DFT results

rev-vdW-DF2 run on PtSnMoS6 (P3m1) finished: D(E) averaged from about 0.2 eV below to about 0.2 eV above EF = 0.190 states/eV per atom
DFT-r2SCAN run on AgGe2P3 (Imm2) finished: D(E) averaged from about 0.2 eV below to about 0.2 eV above EF = 0.073 states/eV per atom, polycrystalline shear modulus in the Voigt-Reuss-Hill approximation = 39.20 GPa, Hill-averaged Young's modulus = 100.8 GPa, polycrystalline Poisson's ratio ν (Hill average) = 0.286, isotropic aggregate VP = 5.341 km/s, isotropic aggregate VS = 2.925 km/s
DFT-r2SCAN run on Mn2Fe3Al (P4/mmm), in the unit cell of Ti2Fe3Al finished: D(E) averaged from about 0.2 eV below to about 0.2 eV above EF = 0.943 states/eV per atom, spin polarization around the Fermi energy = -57.16 %, maximum site-projected spin moment = 3.224 Bohr magnetons
PBEsol+SOC run on MnCoCd2 (P4/mmm) finished: D(E) averaged from about 0.2 eV below to about 0.2 eV above EF = 0.726 states/eV per atom, maximum site-projected spin moment = 3.509 Bohr magnetons, largest orbital moment magnitude on any atom = 0.091 Bohr magnetons